Task: estimate the GGA-PBEsol result for C1 N2 Zr3 in Immm, orthorhombic (remark: doubtful: it includes the strain energy of another functional's geometry).
Answer: mixing energy relative to ZrN and ZrC in the Fm-3m structure -38.05 meV atom⁻¹

Task: estimate the r²SCAN result for C1 N3 Zr4 in Pm-3m, cubic (remark: doubtful: it includes the strain energy of another functional's geometry).
Answer: mixing energy relative to ZrN and ZrC in the Fm-3m structure -33.02 meV atom⁻¹